Calculated properties

formula, system, functional, result
neutral Mn atom interacting with a neutral Br atom in vacuum, "lowest electronic state found, spin-unrestricted", scalar-relativistic r2SCAN, expectation value of S² (1.2 Å apart) 6.02; expectation value of S² (1.3 Å apart) 6.02; expectation value of S² (1.4 Å apart) 6.02; expectation value of S² (1.5 Å apart) 6.02; expectation value of S² (1.6 Å apart) 6.03; expectation value of S² (1.8 Å apart) 6.12
neutral Se atom interacting with a neutral Kr atom in vacuum, "lowest electronic state found, spin-unrestricted", scalar-relativistic r2SCAN, expectation value of S² (1.3 Å apart) 0.00; expectation value of S² (1.4 Å apart) 0.00; expectation value of S² (1.5 Å apart) 0.00; expectation value of S² (1.6 Å apart) 0.00; expectation value of S² (1.8 Å apart) 0.00; expectation value of S² (2 Å apart) 0.00
neutral Cl atom interacting with a neutral Cs atom in vacuum, "lowest electronic state found, spin-unrestricted", scalar-relativistic r2SCAN, expectation value of S² (2 Å apart) 0.00; expectation value of S² (2.2 Å apart) 0.00; expectation value of S² (2.4 Å apart) 0.00
neutral Ga atom interacting with a neutral Ta atom in vacuum, "lowest electronic state found, spin-unrestricted", scalar-relativistic r2SCAN, expectation value of S² (0.8 Å apart) 2.01; expectation value of S² (0.9 Å apart) 2.02; expectation value of S² (1 Å apart) 2.03; expectation value of S² (1.1 Å apart) 2.04; expectation value of S² (1.2 Å apart) 2.04; expectation value of S² (1.3 Å apart) 2.02
neutral Kr atom interacting with a neutral La atom in vacuum, "lowest electronic state found, spin-unrestricted", scalar-relativistic r2SCAN, expectation value of S² (0.8 Å apart) 0.76; expectation value of S² (0.9 Å apart) 0.76; expectation value of S² (1 Å apart) 0.76; expectation value of S² (1.1 Å apart) 0.77; expectation value of S² (1.2 Å apart) 3.76; expectation value of S² (1.3 Å apart) 0.85
neutral Fe atom interacting with a neutral As atom in vacuum, "lowest electronic state found, spin-unrestricted", scalar-relativistic r2SCAN, expectation value of S² (0.6 Å apart) 0.76; expectation value of S² (0.7 Å apart) 3.76; expectation value of S² (0.8 Å apart) 3.75; expectation value of S² (0.9 Å apart) 3.76; expectation value of S² (1 Å apart) 3.76; expectation value of S² (1.1 Å apart) 0.75
neutral Ca atom interacting with a neutral Cu atom in vacuum, "lowest electronic state found, spin-unrestricted", scalar-relativistic r2SCAN, expectation value of S² (0.2 Å apart) 8.76; expectation value of S² (0.25 Å apart) 0.75; expectation value of S² (0.3 Å apart) 0.75; expectation value of S² (0.35 Å apart) 0.75; expectation value of S² (0.4 Å apart) 0.75; expectation value of S² (0.45 Å apart) 0.77
neutral Ir atom interacting with a neutral Pb atom in vacuum, "lowest electronic state found, spin-unrestricted", scalar-relativistic r2SCAN, expectation value of S² (1.6 Å apart) 0.76; expectation value of S² (1.8 Å apart) 0.76; expectation value of S² (2 Å apart) 0.77; expectation value of S² (2.2 Å apart) 0.80; expectation value of S² (2.4 Å apart) 0.90
neutral Al atom interacting with a neutral Ni atom in vacuum, "lowest electronic state found, spin-unrestricted", scalar-relativistic r2SCAN, expectation value of S² (0.2 Å apart) 0.76; expectation value of S² (0.25 Å apart) 0.76; expectation value of S² (0.3 Å apart) 0.76; expectation value of S² (0.35 Å apart) 0.76; expectation value of S² (0.4 Å apart) 0.75; expectation value of S² (0.45 Å apart) 0.75
an isolated pair of neutral Mn and Se atoms, "lowest electronic state found, spin-unrestricted", scalar-relativistic r2SCAN, expectation value of S² (1.2 Å apart) 8.76; expectation value of S² (1.3 Å apart) 8.76; expectation value of S² (1.4 Å apart) 8.77; expectation value of S² (1.5 Å apart) 8.78; expectation value of S² (1.6 Å apart) 8.79; expectation value of S² (1.8 Å apart) 8.82
neutral Xe atom interacting with a neutral Cs atom in vacuum, "lowest electronic state found, spin-unrestricted", scalar-relativistic r2SCAN, expectation value of S² (0.8 Å apart) 8.77; expectation value of S² (0.9 Å apart) 2.02; expectation value of S² (1 Å apart) 3.75; expectation value of S² (1.1 Å apart) 3.75; expectation value of S² (1.2 Å apart) 0.75; expectation value of S² (1.3 Å apart) 3.76
neutral Ni atom interacting with a neutral Tl atom in vacuum, "lowest electronic state found, spin-unrestricted", scalar-relativistic r2SCAN, expectation value of S² (0.35 Å apart) 3.76; expectation value of S² (0.4 Å apart) 3.75; expectation value of S² (0.45 Å apart) 0.76; expectation value of S² (0.5 Å apart) 0.76; expectation value of S² (0.6 Å apart) 0.76; expectation value of S² (0.7 Å apart) 0.76
neutral As atom interacting with a neutral Cs atom in vacuum, "lowest electronic state found, spin-unrestricted", scalar-relativistic r2SCAN, expectation value of S² (2.2 Å apart) 0.00; expectation value of S² (2.4 Å apart) 0.00; expectation value of S² (2.6 Å apart) 2.01; expectation value of S² (2.8 Å apart) 2.01
neutral P atom interacting with a neutral Ge atom in vacuum, "lowest electronic state found, spin-unrestricted", scalar-relativistic r2SCAN, expectation value of S² (0.2 Å apart) 3.76; expectation value of S² (0.25 Å apart) 3.76; expectation value of S² (0.3 Å apart) 3.75; expectation value of S² (0.35 Å apart) 3.75; expectation value of S² (0.4 Å apart) 3.75; expectation value of S² (0.45 Å apart) 0.76
neutral H atom interacting with a neutral Kr atom in vacuum, "lowest electronic state found, spin-unrestricted", scalar-relativistic r2SCAN, expectation value of S² (0.25 Å apart) 0.75; expectation value of S² (0.3 Å apart) 0.75; expectation value of S² (0.35 Å apart) 0.75; expectation value of S² (0.4 Å apart) 0.75; expectation value of S² (0.45 Å apart) 0.75; expectation value of S² (0.5 Å apart) 0.75
an isolated pair of neutral Cl and Tc atoms, "lowest electronic state found, spin-unrestricted", scalar-relativistic r2SCAN, expectation value of S² (0.25 Å apart) 6.08; expectation value of S² (0.3 Å apart) 6.01; expectation value of S² (0.35 Å apart) 2.04; expectation value of S² (0.4 Å apart) 2.03; expectation value of S² (0.45 Å apart) 2.01; expectation value of S² (0.5 Å apart) 2.02